r2SCAN+rVV10 predicts that Cd₃Te₂Se in Cc has a lattice thermal conductivity along a at 300 K by the Boltzmann equation in r2SCAN of 3.63 W/(m K), a lattice thermal conductivity along b at 300 K by the Boltzmann equation in r2SCAN of 3.19 W/(m K), a lattice thermal conductivity along c at 300 K by the Boltzmann equation in r2SCAN of 3.55 W/(m K), a free path beyond which half of the heat is carried at 300 K by the Boltzmann equation in r2SCAN of 179.6 nm, a mean lattice thermal conductivity with one isotope of each element at 300 K by the Boltzmann equation in r2SCAN of 3.47 W/(m K) and a share of the heat-carrying phonons' scattering that is by four-phonon collisions at 300 K by the Boltzmann equation in r2SCAN of 29.3 %.
r²SCAN gives Cd₂SnSiAs₄ in I4̄ a lattice thermal conductivity along a at 300 K by the Boltzmann equation in r2SCAN of 6.37 W/(m K), a lattice thermal conductivity along b at 300 K by the Boltzmann equation in r2SCAN of 6.37 W/(m K), a lattice thermal conductivity along c at 300 K by the Boltzmann equation in r2SCAN of 5.86 W/(m K), a free path beyond which half of the heat is carried at 300 K by the Boltzmann equation in r2SCAN of 220.3 nm, a mean lattice thermal conductivity with one isotope of each element at 300 K by the Boltzmann equation in r2SCAN of 6.29 W/(m K) and a share of the heat-carrying phonons' scattering that is by four-phonon collisions at 300 K by the Boltzmann equation in r2SCAN of 13.0 %.
r²SCAN predicts that MgHg₄Te₅ in I4̄m2 (remark: without scattering by electrons) has a lattice thermal conductivity along a at 300 K by the Boltzmann equation in r2SCAN of 0.77 W/(m K), a lattice thermal conductivity along b at 300 K by the Boltzmann equation in r2SCAN of 0.77 W/(m K), a lattice thermal conductivity along c at 300 K by the Boltzmann equation in r2SCAN of 0.62 W/(m K), a mean lattice thermal conductivity with one isotope of each element at 300 K by the Boltzmann equation in r2SCAN of 0.72 W/(m K) and a lattice thermal conductivity in its best direction at 300 K by the Boltzmann equation in r2SCAN of 0.77 W/(m K).
r²SCAN gives Ti₃SnO₈ in P2 a lattice thermal conductivity along a at 300 K by the Boltzmann equation in r2SCAN of 8.17 W/(m K), a lattice thermal conductivity along b at 300 K by the Boltzmann equation in r2SCAN of 5.66 W/(m K), a lattice thermal conductivity along c at 300 K by the Boltzmann equation in r2SCAN of 9.54 W/(m K), a free path beyond which half of the heat is carried at 300 K by the Boltzmann equation in r2SCAN of 39.8 nm, a mean lattice thermal conductivity with one isotope of each element at 300 K by the Boltzmann equation in r2SCAN of 7.85 W/(m K) and a share of the heat-carrying phonons' scattering that is by four-phonon collisions at 300 K by the Boltzmann equation in r2SCAN of 4.3 %.
r²SCAN gives AgCuHgSnS₄ in I4̄ (remark: without scattering by electrons) a lattice thermal conductivity along a at 300 K by the Boltzmann equation in r2SCAN of 1.10 W/(m K), a lattice thermal conductivity along b at 300 K by the Boltzmann equation in r2SCAN of 1.10 W/(m K), a lattice thermal conductivity along c at 300 K by the Boltzmann equation in r2SCAN of 0.87 W/(m K), a mean lattice thermal conductivity with one isotope of each element at 300 K by the Boltzmann equation in r2SCAN of 1.03 W/(m K) and a lattice thermal conductivity in its best direction at 300 K by the Boltzmann equation in r2SCAN of 1.10 W/(m K).
r2SCAN+rVV10 predicts that BaAgP in P63/mmc has a lattice thermal conductivity along a at 300 K by the Boltzmann equation in r2SCAN of 4.25 W/(m K), a lattice thermal conductivity along b at 300 K by the Boltzmann equation in r2SCAN of 4.25 W/(m K), a lattice thermal conductivity along c at 300 K by the Boltzmann equation in r2SCAN of 4.35 W/(m K), a free path beyond which half of the heat is carried at 300 K by the Boltzmann equation in r2SCAN of 22.3 nm, a mean lattice thermal conductivity with one isotope of each element at 300 K by the Boltzmann equation in r2SCAN of 4.33 W/(m K) and a share of the heat-carrying phonons' scattering that is by four-phonon collisions at 300 K by the Boltzmann equation in r2SCAN of 12.8 %.
r²SCAN predicts that HgBeS₂ in I4̄2d has a lattice thermal conductivity along a at 300 K by the Boltzmann equation in r2SCAN of 2.15 W/(m K), a lattice thermal conductivity along b at 300 K by the Boltzmann equation in r2SCAN of 2.15 W/(m K), a lattice thermal conductivity along c at 300 K by the Boltzmann equation in r2SCAN of 1.80 W/(m K), a free path beyond which half of the heat is carried at 300 K by the Boltzmann equation in r2SCAN of 18.9 nm, a mean lattice thermal conductivity with one isotope of each element at 300 K by the Boltzmann equation in r2SCAN of 2.05 W/(m K) and a share of the heat-carrying phonons' scattering that is by four-phonon collisions at 300 K by the Boltzmann equation in r2SCAN of 25.0 %.
r²SCAN predicts that CaSc9ZrO15(BO3) in P63/m has a lattice thermal conductivity along a at 300 K by the Boltzmann equation in r2SCAN of 2.26 W/(m K), a lattice thermal conductivity along b at 300 K by the Boltzmann equation in r2SCAN of 2.26 W/(m K), a lattice thermal conductivity along c at 300 K by the Boltzmann equation in r2SCAN of 3.55 W/(m K), a free path beyond which half of the heat is carried at 300 K by the Boltzmann equation in r2SCAN of 10.8 nm, a mean lattice thermal conductivity with one isotope of each element at 300 K by the Boltzmann equation in r2SCAN of 2.71 W/(m K) and a share of the heat-carrying phonons' scattering that is by four-phonon collisions at 300 K by the Boltzmann equation in r2SCAN of 11.5 %.
r2SCAN+rVV10 gives CuInGeSe4 in I-4 a lattice thermal conductivity along a at 300 K by the Boltzmann equation in r2SCAN of 4.00 W/(m K), a lattice thermal conductivity along b at 300 K by the Boltzmann equation in r2SCAN of 4.00 W/(m K), a lattice thermal conductivity along c at 300 K by the Boltzmann equation in r2SCAN of 6.16 W/(m K), a free path beyond which half of the heat is carried at 300 K by the Boltzmann equation in r2SCAN of 83.2 nm, a mean lattice thermal conductivity with one isotope of each element at 300 K by the Boltzmann equation in r2SCAN of 4.79 W/(m K) and a share of the heat-carrying phonons' scattering that is by four-phonon collisions at 300 K by the Boltzmann equation in r2SCAN of 13.3 %.
r²SCAN gives Ho₂C₂Te in C2/c (remark: without scattering by electrons; metallic, and in good metals electrons carry most of the heat; the lattice part leaves out scattering by electrons, so may be too high) a lattice thermal conductivity along a at 300 K by the Boltzmann equation in r2SCAN of 2.53 W/(m K), a lattice thermal conductivity along b at 300 K by the Boltzmann equation in r2SCAN of 1.85 W/(m K), a lattice thermal conductivity along c at 300 K by the Boltzmann equation in r2SCAN of 2.20 W/(m K), a mean lattice thermal conductivity with one isotope of each element at 300 K by the Boltzmann equation in r2SCAN of 2.25 W/(m K) and a lattice thermal conductivity in its best direction at 300 K by the Boltzmann equation in r2SCAN of 2.75 W/(m K).
r²SCAN gives SrBAsO₅ in P3₁ a lattice thermal conductivity along a at 300 K by the Boltzmann equation in r2SCAN of 1.86 W/(m K), a lattice thermal conductivity along b at 300 K by the Boltzmann equation in r2SCAN of 1.86 W/(m K), a lattice thermal conductivity along c at 300 K by the Boltzmann equation in r2SCAN of 3.60 W/(m K), a free path beyond which half of the heat is carried at 300 K by the Boltzmann equation in r2SCAN of 18.5 nm, a mean lattice thermal conductivity with one isotope of each element at 300 K by the Boltzmann equation in r2SCAN of 2.46 W/(m K) and a share of the heat-carrying phonons' scattering that is by four-phonon collisions at 300 K by the Boltzmann equation in r2SCAN of 14.0 %.
r²SCAN predicts that Ba₂WO₅ in Pnma has a lattice thermal conductivity along a at 300 K by the Boltzmann equation in r2SCAN of 1.16 W/(m K), a lattice thermal conductivity along b at 300 K by the Boltzmann equation in r2SCAN of 2.27 W/(m K), a lattice thermal conductivity along c at 300 K by the Boltzmann equation in r2SCAN of 1.05 W/(m K), a free path beyond which half of the heat is carried at 300 K by the Boltzmann equation in r2SCAN of 4.9 nm, a mean lattice thermal conductivity with one isotope of each element at 300 K by the Boltzmann equation in r2SCAN of 1.50 W/(m K) and a share of the heat-carrying phonons' scattering that is by four-phonon collisions at 300 K by the Boltzmann equation in r2SCAN of 10.0 %.
r2SCAN+rVV10 gives AgCdGaTe₃ in Cm a lattice thermal conductivity along a at 300 K by the Boltzmann equation in r2SCAN of 1.46 W/(m K), a lattice thermal conductivity along b at 300 K by the Boltzmann equation in r2SCAN of 1.95 W/(m K), a lattice thermal conductivity along c at 300 K by the Boltzmann equation in r2SCAN of 1.53 W/(m K), a free path beyond which half of the heat is carried at 300 K by the Boltzmann equation in r2SCAN of 49.1 nm, a mean lattice thermal conductivity with one isotope of each element at 300 K by the Boltzmann equation in r2SCAN of 1.67 W/(m K) and a share of the heat-carrying phonons' scattering that is by four-phonon collisions at 300 K by the Boltzmann equation in r2SCAN of 30.2 %.
r2SCAN+rVV10 gives LaNdTe₃ in Pnma a lattice thermal conductivity along a at 300 K by the Boltzmann equation in r2SCAN of 1.63 W/(m K), a lattice thermal conductivity along b at 300 K by the Boltzmann equation in r2SCAN of 2.17 W/(m K), a lattice thermal conductivity along c at 300 K by the Boltzmann equation in r2SCAN of 1.12 W/(m K), a free path beyond which half of the heat is carried at 300 K by the Boltzmann equation in r2SCAN of 16.0 nm, a mean lattice thermal conductivity with one isotope of each element at 300 K by the Boltzmann equation in r2SCAN of 1.66 W/(m K) and a share of the heat-carrying phonons' scattering that is by four-phonon collisions at 300 K by the Boltzmann equation in r2SCAN of 6.1 %.
r²SCAN predicts that ZrTiInN in P3̄m1 (remark: without scattering by electrons; metallic, and in good metals electrons carry most of the heat; the lattice part leaves out scattering by electrons, so may be too high) has a lattice thermal conductivity along a at 300 K by the Boltzmann equation in r2SCAN of 17.70 W/(m K), a lattice thermal conductivity along b at 300 K by the Boltzmann equation in r2SCAN of 17.70 W/(m K), a lattice thermal conductivity along c at 300 K by the Boltzmann equation in r2SCAN of 6.40 W/(m K), a mean lattice thermal conductivity with one isotope of each element at 300 K by the Boltzmann equation in r2SCAN of 14.97 W/(m K) and a lattice thermal conductivity in its best direction at 300 K by the Boltzmann equation in r2SCAN of 17.70 W/(m K).
r2SCAN+rVV10 predicts that MgZn₂S₃ in Cmc2₁ has a lattice thermal conductivity along a at 300 K by the Boltzmann equation in r2SCAN of 14.56 W/(m K), a lattice thermal conductivity along b at 300 K by the Boltzmann equation in r2SCAN of 15.52 W/(m K), a lattice thermal conductivity along c at 300 K by the Boltzmann equation in r2SCAN of 17.01 W/(m K), a free path beyond which half of the heat is carried at 300 K by the Boltzmann equation in r2SCAN of 261.8 nm, a mean lattice thermal conductivity with one isotope of each element at 300 K by the Boltzmann equation in r2SCAN of 16.20 W/(m K) and a share of the heat-carrying phonons' scattering that is by four-phonon collisions at 300 K by the Boltzmann equation in r2SCAN of 11.0 %.